Calculated properties

V3MoNi8 (C2/m, monoclinic)
functional: MACE-MPA-0 (machine-learned potential)
Hill-averaged shear modulus G_H: 92.18 GPa
VRH Young's modulus: 243.0 GPa

Na2SnMoO6 (R-3, rhombohedral)
functional: PBE0@PBE
theoretical minimum direct energy gap: 5.064 eV

HfWC2 (R-3m, rhombohedral)
functional: GGA-PBEsol
density of states within about 0.2 eV of the Fermi energy: 0.283 states/eV per atom
mean carrier speed at the Fermi energy: 6.036 10⁵ m/s

10H-SiC (P3m1), +2% uniaxial strain along [1-100], other dimensions held
functional: GGA-PBE
hole conductivity effective mass (directional harmonic mean): 0.570 m₀
E(ε) − E(0): 6.126 meV per atom
uniaxial stress (tension positive): 9.317 GPa
measured: unstrained SiC (α, hexagonal, P63mc): hole mass 1 m_e

Ni3Al4 (C2/m)
functional: DFT-LDA
density of states within about 0.2 eV of the Fermi energy: 0.477 states/eV per atom

Ga5Al2N7 (R-3m)
functional: GGA-PBE
density ρ: 6.337 g cm⁻³
average nearest-neighbor distance: 2.101 Å
cell length a: 2.980 Å
unit-cell edge length c: 51.18 Å
⟨d⟩ from the Ga site to its 6 NNs: 2.123 Å

HfSe2 (P21/c)
functional: r²SCAN
theoretical energy band gap: 0.88 eV
measured: HfSe2 (phase not stated): band gap 1.13 eV (single crystal, 298 K, indirect, E perpendicular to c, optical transmission)

MnPtAs (F-43m)
functional: PET-OMat-S (machine-learned potential)
remark: without LO-TO splitting
maximum zone-center phonon frequency (no LO-TO splitting): 191 1/cm

hexagonal close-packed palladium
functional: GGA-PBE
density of states within about 0.2 eV of the Fermi energy: 2.276 states/eV per atom
mean carrier speed at the Fermi energy: 2.527 10⁵ m/s

Pb2InN (Cmcm, orthorhombic)
functional: GGA-PBE
heat of formation: 0.41 eV per atom

cubic perovskite CaCoO3
functional: r²SCAN
remark: doubtful
net magnetic moment μ: 0.50 μB/atom

NaCdP (P6_3mc, hexagonal)
functional: PBE+D3(BJ)
remark: doubtful: it includes the strain energy of another functional's geometry
heat of formation: -0.25 eV per atom

W2TiRuO8 (P2/m), +3% biaxial strain in the (001) plane
functional: GGA-PBE
density of states within about 0.4 eV of the Fermi energy: 0.489 states/eV per atom
E(ε) − E(0): 14.38 meV per atom
half-trace of the in-plane stress tensor (compression negative): 6.976 GPa

PtSiCSn (P3m1, trigonal)
functional: r²SCAN
remark: doubtful: it includes the strain energy of another functional's geometry
heat of formation: 0.14 eV per atom

VW (I4_1/amd, tetragonal)
functional: GGA-PBEsol
heat of formation: -0.06 eV per atom

BaPt5 (P6/mmm, hexagonal), -0.5% biaxial strain in the (0001) plane
functional: MACE-MPA-0 (machine-learned potential)
mean atomic volume: 19.8 Å^3/atom

MgZnO2 (P3m1, trigonal)
functional: GGA-PBE
minimum optical phonon frequency ω_min at the Γ point (imaginary modes negative): 129.6 1/cm

MgGa3 (Pm-3m, cubic)
functional: DFT-LDA
theoretical energy band gap: 0.00 eV

InAlSb2 (P3m1, trigonal), -0.75% uniaxial strain along [11-20]
functional: r²SCAN
theoretical minimum direct energy gap: 0.814 eV

wurtzite aluminium antimonide, -2.4% biaxial strain in the (0001) plane
functional: r2SCAN+D3(BJ)
theoretical energy band gap: 1.26 eV
measured: unstrained AlSb (F-43m): band gap 1.6 eV (300 K)

Mg2Cd2SSeTe2 (Pmm2), -0.5% biaxial strain in the (001) plane
functional: HSE06@PBE
theoretical energy band gap: 1.86 eV

NiCuAl (I4mm, tetragonal), +2% biaxial strain in the (100) plane
functional: GGA-PBEsol
mean atomic volume: 11.7 Å^3/atom

SrAl2PbO6 (P4/mmm, tetragonal), at 1.5 GPa
functional: PET-OMat-S (machine-learned potential)
mean atomic volume: 11.1 Å^3/atom

Ti4FeIr2Co (R-3m, rhombohedral)
functional: MACE-MPA-0 (machine-learned potential)
remark: without LO-TO splitting
maximum zone-center phonon frequency (no LO-TO splitting): 263 1/cm